Simulation summary

splitting of [B(OH)₃-OH]⁻ at its B-O bond by HF with water as the solvent, reactants plus 3 explicit H2O, etchant conc. 1 M, dissociative mechanism; ωB97M-V/C-PCM//B3LYP-D4 (remark: this method missed its lab check; the change with temperature is unreliable); log10 of the Eyring rate per bond in s⁻¹ (80 °C, 1 mol/L of etchant) 8.3
HfO₂ in the tetragonal P42/nmc phase with 6.25% aluminum and 6.25% niobium substitution on the cation sublattice, 0 GPa, Hf₂₈Al₂Nb₂O₆₄ quasirandom supercell, single configuration; DFT-HSE06 (remark: not checked against measurements; the tetragonal cell is distorted, and is tetragonal only on average); theoretical band gap (counting any defect levels) 4.88 eV
amorphous phase of In-Ga-Zn-O with 4:1:1 cation stoichiometry, In atom (bonded to 5 O; 3.45 Å from the defect) at an O vacancy holding one H (charge -1; as H on metal; the missing O was bonded to 4 In; nearest metals In at 1.8 Å, In at 2.0 Å, In at 2.6 Å, In at 2.8 Å and In at 3.4 Å); DFT-r2SCAN (remark: not checked against measurements; a learned potential made the glass; it may ionize in a larger cell; metals trap two of the electrons, and in HSE06 such forms are almost never as stable as charge +1; without the cell's charged background, about 0.2 eV higher per unit of positive charge; with the core hole its sign may differ); initial-state In 1s binding-energy shift (relative to its element's mean in the defect-free film) 0.68 eV; initial-state In 1s binding-energy shift (relative to the same atom without the defect) 0.16 eV
substitutional fluorine impurity (F_O) in amorphous In-Ga-Zn-O of composition In:Ga:Zn = 1:3:2, charge -1, as a fluoride ion, with two electrons trapped near it, with F bonded to Ga at 1.84 Å, Zn at 2.05 Å; DFT-r2SCAN (remark: a learned potential made the glass; the ion has left its site, so it's more like an interstitial near a neutral vacancy); highest harmonic wavenumber of the defect's atoms, with the host held 487 cm-1; Bader charge of that F -0.80 e
SiO₂/4H-SiC(112̄0), Si atom (bonded to 4 O at 1.61 to 1.63 Å; 5.4 Å into the amorphous SiO2 from the interface) in a stack; r²SCAN ΔSCF on HSE06 geometries (remark: atoms' shifts narrowly missed their lab check; one small model of the interface; the frozen core made Si's shifts 12% too large in test molecules; includes this model's interface dipole); core-level Si 2p binding-energy shift (relative to the mean line inside the 4H-SiC) 2.67 eV
reaction Ni(CH3CH(CH3)NC(CH2)NCH(CH3)CH3)(iPr-amd)* → Ni(iPr-amd)* + CH3CH(CH3)NC(CH2)NCH(CH3)CH3* on Ni/Si-terminated NiSi(111), iPr-amd: N,N'-diisopropylacetamidinate; harmonic transition-state theory on optB88-vdW//rev-vdW-DF2 (remark: the same calculation in rev-vdW-DF2 missed its lab check on barriers; the barrier may be far too high, as the path may not begin at the reactant's lowest pose); log10 of the forward rate constant in s⁻¹ (200 °C) 7.5; log10 of the forward rate constant in s⁻¹ (300 °C) 8.6; log10 of the forward rate constant in s⁻¹ (400 °C) 9.4; log10 of the backward rate constant in s⁻¹ (300 °C, per site at unit coverages) -4.2
ζ-niobium pentoxide, interstitial Ti atom; DFT-r2SCAN (remark: the spin is unsure; a lower state may be missing); unpaired electrons (charge +4) 0.0; unpaired electrons (charge +3) 1
the first transition state in the aqueous cleavage of the Si-N bond of Si(NH2)3-NHSiH3 (a cluster model of silicon nitride) by two HF, 3 further explicit waters, etchant at 1 mol/L, its parts already together, associative path; at this point: Si-F forms; B3LYP-D4/C-PCM; Si-N distance (bond to the leaving group) 1.705 Å; magnitude of the imaginary frequency 84 cm-1; Si-F distance (forming bond) 2.424 Å; angle between the forming bond and the bond to the leaving group 77 degrees
the gas-phase abstraction Ir(MeCp)(cod) + OH → Ir(cyclo[C(CH2)CHCHCHCH])(cod) + H2O, cod: 1,5-cyclooctadiene; PW6B95-D3(BJ)//ωB97X-D3(BJ) (remark: the same calculation in ωB97M-V missed its lab check on activation energies); activation enthalpy at 298 K (from separated reactants, doublet path) -27.1 kJ/mol
gas-phase reaction Ir(acac)3 → Ir(acac)2(CH3) + CH3C(O)CHCO, acac: acetylacetonate; r²SCAN+rVV10//PBE0-D3(BJ) (remark: the same calculation in ωB97M-V missed its lab check on main-group barriers; a bond opens before this saddle, over an unknown barrier); activation enthalpy at 298 K (one step) 350.3 kJ/mol
I2 stacking fault on (0001) in a random wurtzite Al0.833Sc0.167N alloy, neglecting segregation; PBEsol on r²SCAN geometries (remark: the same calculation in r2SCAN missed its lab check); fault energy 321 mJ/m²
amorphous Al2O3 between TiN(001) electrodes with 5.2 more O per nm², O atom (bonded to 1 Ti at 1.80 Å and 2 Al at 1.88 to 1.96 Å; 1.9 Å into the amorphous Al2O3 from the electrode's outer plane) in a stack; PBEsol ΔSCF on r²SCAN geometries (remark: atoms' shifts narrowly missed their lab check; one small model of the interface; the stack has a lower, rebuilt form; the oxide's binding energies are probably too high); core-level O 1s binding energy (from the Fermi level, calibrated to one measured line) 530.08 eV
the gas-phase reaction ZrCl3 → ZrCl2 + Cl; a collision-limit estimate on ωB97M(2)//PBE0-D3(BJ) (remark: not checked against measurements; a ground state's spin is unsure); log10 of an upper bound on the high-pressure rate constant in s⁻¹ (200 °C) -39.5; log10 of an upper bound on the high-pressure rate constant in s⁻¹ (300 °C) -29.7; log10 of an upper bound on the high-pressure rate constant in s⁻¹ (400 °C) -22.7
Si(001)-(2×1) slab with the remaining surface sites passivated by hydrogen, band of the wag of GeH2 bonded to two Si (mixed with the twist of GeH2 bonded to two Si; one mode per cell) at the reacting site before the step Cl* + H* → HCl(g) (with one atom from each of two neighbouring top atoms that aren't dimerised (SiH-Cl and GeH-H); each site atom also has an outer H), slab model with a cell area of 2.4 nm²; r²SCAN+rVV10; harmonic wavenumber 590 cm-1; harmonic wavenumber with D in place of H 423 cm-1
amorphous HfO2 with 6.7 OH per nm², Ta atom (bonded to 5 Cl, and to O of the surface) of intact adsorbed TaCl5, coverage 0.84 per nm²; r²SCAN ΔSCF on r²SCAN+rVV10 geometries (remark: not checked against measurements; one small patch, and a learned potential made the glass; a bond of the surface opens; less sure for a transition metal in a compound); core-level Ta 4f7/2 binding-energy shift (relative to Ta bonded to 5 Cl in gaseous TaCl5) -2.67 eV; initial-state part of the Ta 4f7/2 shift (relative to Ta bonded to 5 Cl in gaseous TaCl5) -1.69 eV; final-state (screening) part of the Ta 4f7/2 shift (relative to Ta bonded to 5 Cl in gaseous TaCl5) -0.98 eV
gas-phase reaction AsBr3 + NH3 → AsBr2(NH2) + HBr; PBE0-D3(BJ) (remark: not checked against measurements); reaction enthalpy at 298 K 51.3 kJ/mol; reaction entropy at 298 K and 1 bar 11 J/(mol K)
electron attachment to an isolated WF₅(NCO) molecule with dissociation into neutral WF₅ and the NCO⁻ anion; r²SCAN-D4//ωB97X-D3(BJ) (remark: not checked against measurements); thermochemical threshold energy at 0 K 0.70 eV
the reaction MoCpN* → MoN* + (Cp)* on Mo/N-terminated β-Mo2N(001); rev-vdW-DF2 (remark: this method puts whole depositions too far uphill); reaction energy (each species adsorbed separately) 0.62 eV
CH₃C(C)CHC(CH)CH₃/Ru(0001); RPBE//rev-vdW-DF2 (remark: the same calculation in rev-vdW-DF2 missed its lab check); formation energy (against CH4(g) and H2(g)) 7.07 eV
3C-SiC in F-43m, H on C's site, charge +1, H relaxed off the site, like an interstitial beside a vacancy, no free-carrier scattering; HSE06 (partly with r²SCAN force constants) + T-matrix and Boltzmann transport (remark: the same calculation in r2SCAN missed its lab check on dopants that give free carriers; the defect's scattering is probably a little low; may not be converged in the phonon mesh; from a small supercell, whose images affect the defect strongly); lattice thermal conductivity at 300 K (1e17 defects/cm³) 538 W/(m K); lattice thermal conductivity at 300 K (1e18 defects/cm³) 513 W/(m K); lattice thermal conductivity at 300 K (1e19 defects/cm³) 389 W/(m K); lattice thermal conductivity at 300 K (1e20 defects/cm³) 185 W/(m K)
rock salt GaN with Zn on 8.33% of the cation sites and Zr on 8.33% of the cation sites, stress-free, one quasi-random Ga40Zn4Zr4N48 cell; r²SCAN+rVV10 (remark: this method missed its lab check); energy relative to the wurtzite phase 690.2 meV per formula unit
Nb2N in P-31m, Al migration by the interstitial mechanism; PBEsol on r²SCAN geometries (remark: not checked against measurements); migration barrier (within the (001) plane) 1.59 eV; migration barrier (in all three dimensions) 2.25 eV; solution energy at the highest saddle (against bulk Al) 6.76 eV; energy of the true interstitial above the lowest form, where it takes a host atom's site 0.27 eV; migration barrier as a true interstitial, never resting on a host atom's site 1.33 eV
α-alumina, interstitial C atom, charge +3, spin 1/2, about C1 symmetry, nucleus: O with 1 C at 1.37 Å and 3 Al at 1.95 to 2.24 Å, 1.37 Å from the atom with the most spin; DFT-HSE06 (remark: a lower, rearranged state exists); principal ¹⁷O hyperfine value (smallest in size) -10.8 MHz; principal ¹⁷O hyperfine value (middle in size) -12.4 MHz; principal ¹⁷O hyperfine value (largest in size) -55.2 MHz; core-polarization part of the isotropic ¹⁷O hyperfine coupling 9.54 MHz
amorphous phase of In-Ga-Zn-O with 3:1:1 cation stoichiometry, O atom (neighbours Zn at 1.91 Å (which has 4 O), In at 2.02 Å (6 O), In at 2.03 Å (6 O)), non-defective cell, melt-quench realization 1, spectrum broadened by 1 eV, photon energies calibrated using the experimental ZnO peak; r²SCAN with a full core hole (remark: not checked against measurements; a learned potential made the glass); peak cross-section of the O K-edge absorption (1st of 4 peaks) 0.89 Mb; peak cross-section of the O K-edge absorption (2nd of 4 peaks) 0.70 Mb; peak cross-section of the O K-edge absorption (3rd of 4 peaks) 0.59 Mb; peak cross-section of the O K-edge absorption (4th of 4 peaks) 0.46 Mb
hydroxylated (0001) surface of wurtzite ZnO with 5.6 bridging OH groups per nm², surface Zn atom (bonded to 5 O; 1.2 Å below the adsorbate-free surface's top heavy atom; one of 2 alike) beside reacted H2S (split into SH (on Zn) and H (on O)), at a coverage of 0.92/nm²; r²SCAN+rVV10 (remark: the slab has an unscreened polarization field; other products may be lower); shortest bond length Zn-O 1.99 Å; longest bond length Zn-O 2.19 Å
wurtzite AlN alloyed with Zn at 4.17% of the metal sites and O at 4.17% of the non-metal sites, 0 GPa, Al₄₆Zn₂N₄₆O₂ quasirandom supercell, single configuration; DFT-HSE06 (remark: not checked against measurements); lattice constant a 3.110 Å; lattice constant c 4.978 Å
W atom dissolved interstitially in amorphous Ir₄₅Ta₅₅, inserted into the largest voids, then relaxed, average over sites; DFT-r2SCAN (remark: a learned potential made the glass); Bader charge of W (at the easiest hop's saddle) 0.03 e; Bader volume of W (at the easiest hop's saddle) 17.0 Å³; magnetic moment of W (at the easiest hop's saddle) 0.0 μB; distance from W to its nearest atom (at the easiest hop's saddle) 2.48 Å
pentatitanium trisilicide (Ti₅Si₃) in P6₃/mcm, #193, (0001) slab, outer planes as cut: Ti3Si3/Ti2/Ti3Si3/Ti2 at depths of 0.0/1.3/2.6/3.8 Å; rev-vdW-DF2 (remark: not checked against measurements); work function 4.54 eV [measured: Ti5Si3 (P63/mcm): work function 3.71 eV]
TaNiP in Pnma, #62, geometry optimized at the r²SCAN level, axis convention b < a < c; r²SCAN + SOC; ballistic conductance per area (across the (001) plane) 0.121 ×10¹⁵ S/m²; ballistic conductance per area (across the (100) plane) 0.110 ×10¹⁵ S/m²; ballistic conductance per area (across the (010) plane) 0.115 ×10¹⁵ S/m²; ballistic conductance per area (across the (110) plane) 0.117 ×10¹⁵ S/m²; ballistic conductance per area (across the (101) plane) 0.122 ×10¹⁵ S/m²; ballistic conductance per area (across the (011) plane) 0.118 ×10¹⁵ S/m²
Rh(CH₂CHCH₂)(CO)₂ + H₂O → RhH(CH₂CHCH₂)(OH)(CO)₂ (gas phase, oxidative addition); CCSD(T)//ωB97X-D3(BJ) (remark: the same calculation in ωB97M-V missed its lab check on transition metals' reaction enthalpies; a species has a lower, rearranged form); reaction enthalpy at 298 K 100.0 kJ/mol
SiO2 on Si(001) (model 2), Si atom (bonded to 1 O at 1.66 Å and 3 Si at 2.34 to 2.46 Å; 2.9 Å from the defect's centre; 2.0 Å into the Si from the interface) at interstitial H (charge 0; spin moment 1 μB; 0.1 Å into the Si from the interface) in a stack; r²SCAN ΔSCF on HSE06 geometries (remark: atoms' shifts narrowly missed their lab check; one small model of the interface; the mean of any spin-split line; the frozen core made Si's shifts 12% too large in test molecules); core-level Si 2p binding-energy shift (relative to the mean line inside the Si without the defect) 1.26 eV
NH2 adsorbed on bare C54-TiSi2(001), coverage 0.64 per nm², intact; RPBE (remark: not checked against measurements; the thin slab distorts; the surface is metastable, as it has a lower form); adsorption energy (negative if bound) -3.16 eV